DFT results

With r2SCAN+rVV10, we obtain for NiPS3 [R-3] (at 600 K) a Λ_median of heat-carrying phonons of 25 nm, a median group velocity of heat-carrying phonons of 3.6 km s⁻¹ and a median τ_ph (heat carriers) of 6.2 ps.
Calculations on monoclinic BaCrSe2F [P21/m, no. 11] (absolute temperature 600 K) with r2SCAN meta-GGA yield a Λ_median of heat-carrying phonons of 9.1 nm, a median group velocity of heat-carrying phonons of 2.0 km s⁻¹ and a median τ_ph (heat carriers) of 4.1 ps.
With r2SCAN meta-GGA, we obtain for Zn2InGaO5 [P63/mmc] (at 300 K) a Λ_median of heat-carrying phonons of 120 nm, a median group velocity of heat-carrying phonons of 2.8 km s⁻¹ and a median τ_ph (heat carriers) of 39 ps.
Calculations on orthorhombic Ta3S2 [Aem2, no. 39] (absolute temperature 600 K) with r2SCAN meta-GGA yield a Λ_median of heat-carrying phonons of 36 nm, a median group velocity of heat-carrying phonons of 2.3 km s⁻¹ and a median τ_ph (heat carriers) of 19 ps.
With r2SCAN+rVV10, we obtain for rhombohedral SbSiTe3 [R-3, no. 148] (absolute temperature 600 K) a Λ_median of heat-carrying phonons of 17 nm, a median group velocity of heat-carrying phonons of 1.6 km s⁻¹ and a median τ_ph (heat carriers) of 10 ps.
With r2SCAN+U, we obtain for monoclinic SrFe2(SeO3)4 [P2/m, no. 10] (absolute temperature 300 K) a Λ_median of heat-carrying phonons of 28 nm, a median group velocity of heat-carrying phonons of 2.7 km s⁻¹ and a median τ_ph (heat carriers) of 10 ps.
With r2SCAN meta-GGA, we obtain for monoclinic Sr2Cu(BO3)2 [C2/m, no. 12] (absolute temperature 300 K) a Λ_median of heat-carrying phonons of 9.7 nm, a median group velocity of heat-carrying phonons of 2.8 km s⁻¹ and a median τ_ph (heat carriers) of 3.3 ps.
Calculations on monoclinic iron(II) oxide (FeO) [C2/c, no. 15] (absolute temperature 600 K) with r2SCAN+U yield a Λ_median of heat-carrying phonons of 7.2 nm, a median group velocity of heat-carrying phonons of 3.0 km s⁻¹ and a median τ_ph (heat carriers) of 2.0 ps.